## V2MoReS8, 2D sheet, uniaxial strain of +4.5% in the sheet plane, transverse to the shortest primitive vector, no Poisson relaxation
GGA-PBEsol results
D(E) averaged from about 0.2 eV below to about 0.2 eV above EF: 0.300 states/eV per atom

## YPt2Si2 in I4/mmm
PET-OMat-S (machine-learned potential) results
enthalpy of formation: -1.04 eV/atom

## rock-salt BaSe in Fm-3m, +3.6% uniaxial strain along [111]
PBE0 results
computed minimum vertical band gap: 3.745 eV
lab value: unstrained BaSe (NaCl type, Fm-3m): smallest direct gap 3.66 eV (single crystal, 2 K, direct gap at X point)

## Pd2GeSi in Pmc2_1, +1% [001] uniaxial strain
GGA-PBEsol results
energy relative to the unstrained structure: 0.760 meV per atom
axial stress under uniaxial loading (tensile positive): 1.177 GPa

## GaAl2B3P6 in P3m1
GGA-PBEsol results
remark: doubtful: the gap is so narrow that the bands may be inverted
conduction-band effective mass: 0.40 m0

## Ga5As4Sb in Cm, +1.5% [010] uniaxial strain
GFN1-xTB (tight binding) results
mean atomic volume: 25.2 Å³ per atom

## NdNiPdAl3 in P6_3/mmc
GGA-PBEsol results
maximum local spin moment: 3.013 μB

## PtPdGe in P-62m
GGA-PBE results
mean atomic volume: 15.7 Å³ per atom